| Formula | Space group | System | Method | Remark | Result |
|---|---|---|---|---|---|
| HfZrBiSb | - | (11-20) surface slab, thickness ≈ 10 Å, Sn substituted for the outermost Bi | DFT-r2SCAN | - | calculated band-gap energy 0.0 eV |
| In2GaNSb2 | P3m1, trigonal | (11-20) face, film thickness 6.2 Å | DFT-r2SCAN | - | surface energy σ 0.3 J/m^2 |
| BaCaTe4 | P4/nbm, tetragonal | - | PET-MAD-S 1.6 (machine-learned potential) | - | arithmetic mean of the Voigt and Reuss shear moduli 19.35 GPa; E_VRH 48.72 GPa; elastic stiffness coefficient c11 54.35 GPa; elastic stiffness coefficient c12 36.21 GPa; elastic stiffness coefficient c13 17.34 GPa; elastic stiffness coefficient c33 54.87 GPa |
| TiV3N | P4/mmm | - | DFT-PBEsol | - | bulk modulus B_0 223 GPa |
| VWSn | I4/mmm, tetragonal | (101) face, film thickness 12.5 Å | AM05 | - | vacuum work function 3.5 eV |
| YNiP2 | I-4m2, tetragonal | (100) face, film thickness 7.5 Å | DFT (LDA) | doubtful: it includes the strain energy of another functional's geometry | surface energy σ 1.9 J/m^2 |
| Fe3NiGa12 | Amm2 | - | DFT-PBEsol | - | net magnetic moment μ 0.1 μ_B/atom |
| Ba5InAl5 | P-6m2, hexagonal | point defect Ga_Al (4-fold site), 1 in every 15 substituted | DFT-HSE06 | doubtful: the cells may differ in a second way, such as a distortion that only some of them made, so their differences needn't come from the stated change | substitution energy E_sub -0.4 eV |